## Ru(0001), with a quarter layer of O in hcp hollows (2×2), reaction MoO2Cl2 → MoO2Cl* + Cl* at a full inhibitor layer of aniline (bound by aniline → C6H6N* + ½ H2; 4.0 per nm²), less one molecule per cell,, 1.76 nm² cell
rev-vdW-DF2//r2SCAN+rVV10 results
remark: not checked against measurements
energy of the adsorbed products relative to the separated reactants: -2.37 eV

## amorphous HfO₂ surface bearing 6.7 OH groups per nm², reaction O-H* + HfCpCl3 → O-Hf(C5H5)Cl2* + HCl (HfCpCl3 = trichloro(cyclopentadienyl)hafnium) at a full inhibitor layer of acetic acid (bound by AcOH + OH* → C2H3O2* + H2O; 6.7 per nm²), less one molecule per cell,, A = 1.19 nm², P = 10 Pa
transition-state theory on optB88-vdW//r2SCAN+rVV10 results
remark: not checked against measurements; a surface atom is drawn up, over an unknown barrier; from a constrained structure, not a true saddle; one patch of a glass that a learned potential made; with estimated vibrations
log10(r_net / s⁻¹) per site at 150 °C, competing reactions neglected: -16.1
log10(r_net / s⁻¹) per site at 250 °C, competing reactions neglected: -13.1
log10(r_net / s⁻¹) per site at 350 °C, competing reactions neglected: -11.4